| Crystal | Case | Functional | Remark | ΔE vs. Pca2_1 [meV per formula unit] |
|---|---|---|---|---|
| non-polar orthorhombic (Pbcn) HfO2 with Se on 6.25% of the anion sites | stress-free, Hf32O60Se4 cell | DFT (r2SCAN) | not checked against measurements | -51.0 |
| tetragonal (P42/nmc) Hf0.5Zr0.5O2 with Mg on 9.38% of the cation sites and compensating vacancies on 4.69% of the O sites | stress-free, one quasi-random Zr15Hf14Mg3O61 cell | r2SCAN+rVV10 | this method missed its lab check | -17.1 |
| Ce-doped antipolar orthorhombic Pbca Hf<sub>0.5</sub>Zr<sub>0.5</sub>O<sub>2</sub> with 18.8% of the cation sites occupied by Ce | stress-free, one quasi-random Hf13Zr13Ce6O64 cell | DFT (LDA) | not checked against measurements | -2.5 |
| ZrO<sub>2</sub>:Sc,F (Pbcn, Sc cation fraction 12.5%, F anion fraction 6.25%) | stress-free, one quasi-random Zr28Sc4O60F4 cell | HSE06 on r2SCAN+rVV10 geometries | not checked against measurements | 46.4 |
| antipolar Pbca polymorph of ZrO<sub>2</sub> containing 12.5% yttrium in its cation sublattice and 6.25% fluorine in its anion sublattice | stress-free, one quasi-random Zr28Y4O60F4 cell | DFT (PBEsol) | not checked against measurements | -8.8 |
| tetragonal HfO<sub>2</sub> in P42/nmc with Sn at 6.25% of the cation sites and uncompensated O vacancies at 1.56% of the O sites | stress-free, one quasi-random Hf30Sn2O63 cell | DFT (r2SCAN) | the same calculation in r2SCAN+rVV10 missed its lab check; the tetragonal cell is distorted, and is tetragonal only on average | 49.5 |
| antipolar Pbca HfO<sub>2</sub> co-doped with 6.25% Al and 3.12% Ti on the cation sublattice and charge-compensated by 1.56% vacancies on the O sublattice | stress-free, one quasi-random Hf29Al2TiO63 cell | DFT (LDA) | not checked against measurements | -10.2 |
| Hf<sub>0.5</sub>Zr<sub>0.5</sub>O<sub>2</sub> in the tetragonal P42/nmc structure with Be replacing 9.38% of the cations, charge-balanced by vacancies on 4.69% of the O sites | stress-free, one quasi-random Zr15Hf14Be3O61 cell | DFT (LDA) | the same calculation in r2SCAN+rVV10 missed its lab check | -76.7 |